Formula, Symmetry, Case, Theory, Remark, Result
La2HfO5, Pnma, holes, HSE06 + spin-orbit coupling, -, highest power factor over relaxation time (300 K) 12 ×10¹⁰ W/(m K² s); highest power factor over relaxation time (600 K) 13 ×10¹⁰ W/(m K² s); highest power factor over relaxation time (900 K) 13 ×10¹⁰ W/(m K² s)
film of Im-3 IrSb3(110) on Fm-3m Mg2Si(110), -, -, r2SCAN+rVV10 with HSE06 band edges, -, valence offset (film less substrate) 0.30 eV; conduction offset (film less substrate) 0.46 eV
cubic cerium(IV) oxide, -, W interstitial defect, r2SCAN with HSE06 band edges, further charges may be stable, zero phonon line (electron capture at charge +6) 1.83 eV
FrCrV2O7, #13, -, r2SCAN + spin-orbit coupling, -, magnetic anisotropy constant 0.027 MJ/m³; magnetic anisotropy energy 0.025 meV per magnetic atom
MnFe2NiN, #123, -, r2SCAN + spin-orbit coupling, -, "orbital moments (spins along c, Mn) 0.022 μB; orbital moments (spins along c, Fe) 0.060 μB; orbital moments (spins along a, Mn) 0.014 μB; orbital moments (spins along a, Fe) 0.065 μB"
HoB12H12, #15, -, r2SCAN shifted to the HSE06 gap, 4f levels left out, onset of direct absorption at 10 per μm 3.63 eV
Ti2CoNi, #123, -, r2SCAN + spin-orbit coupling, -, magnetic anisotropy constant -0.085 MJ/m³; magnetic anisotropy energy -0.028 meV per magnetic atom
Y6Pd5Pt, #65, -, r²SCAN, -, field gradient Vzz (Pt) -1.27 ×10²¹ V/m²; field gradient's asymmetry (Pt) 0.05